First-principles data

Compound & Space group & System & Method & Remark & Result \\
\hline
FePt$_3$ & P4/mmm & Ni$_{\mathrm{Pt}}$ defect (site 2 of 2), 1 of 24 replaced & HSE12 & doubtful & net μ$_{spin}$ per cell 4.167 μB \\
GaAl$_5$P$_6$ & R3 & v$_{\mathrm{Ga}}^{0}$ defect, supercell of 48 atoms & TASK & - & net μ$_{spin}$ per cell 2.986 μB; largest local spin magnetic moment μ$_{spin}$ 0.319 μB \\
LaVO$_3$ & Pnma & Br$_{\mathrm{O}}$ defect (5-fold site), 1 of 24 replaced & HSE & not the ground state & net μ$_{spin}$ per cell 17 μB; largest local spin magnetic moment μ$_{spin}$ 1.843 μB \\
CuAu-ordered CuAlSe2 & P-4m2 & Ni substituting for Cu, 1 in 8 & rVV10 & - & net μ$_{spin}$ per cell 1 μB; largest local spin magnetic moment μ$_{spin}$ 0.550 μB \\
C2NH8Br & P21/m & Se substituting for Br, 1 in 4 & AM05 & - & net μ$_{spin}$ per cell 0.999 μB; largest local spin magnetic moment μ$_{spin}$ 0.502 μB \\
CaF2 & Fm-3m & Ta substituting for Ca, 1 in 8 & r2SCAN+rVV10 & - & net μ$_{spin}$ per cell 1.074 μB; largest local spin magnetic moment μ$_{spin}$ 0.697 μB \\
Li4TeO5 & P-1 & N substituting for O (site 5 of 5), 1 in 20 & PBEsol+D3(BJ) & - & net μ$_{spin}$ per cell 0.996 μB; largest local spin magnetic moment μ$_{spin}$ 0.527 μB \\
MnRh$_2$S$_4$ & I4$_1$/amd & Pd$_{\mathrm{Rh}}$ defect, 1 of 8 replaced & GGA-PBEsol & doubtful & net μ$_{spin}$ per cell 0.184 μB; largest local spin magnetic moment μ$_{spin}$ 3.488 μB \\
CaWO$_4$ & C2/c & Hf$_{\mathrm{Ca}}$ defect, 1 of 4 replaced & GGA-PBEsol & doubtful: it relaxed to a cell whose proportions differ from the given one's by over 8% & net μ$_{spin}$ per cell 0.889 μB; largest local spin magnetic moment μ$_{spin}$ 0.390 μB \\
GeO$_2$ & I$\bar{4}$ & P$_{\mathrm{O}}$ defect (site 2 of 2), 1 of 24 replaced & HLE16 & - & net μ$_{spin}$ per cell 0.996 μB; largest local spin magnetic moment μ$_{spin}$ 0.504 μB \\
Y$_3$ScO$_6$ & Cmc2$_1$ & F$_{\mathrm{i}}^{0}$ defect, supercell of 40 atoms & HLE17 & - & net μ$_{spin}$ per cell 0.997 μB; largest local spin magnetic moment μ$_{spin}$ 0.151 μB \\
LiTaO3 & P-1 & N substituting for O (site 2 of 3), 1 in 18 & r2SCAN+D3(BJ)-ATM & - & net μ$_{spin}$ per cell 1 μB; largest local spin magnetic moment μ$_{spin}$ 0.665 μB \\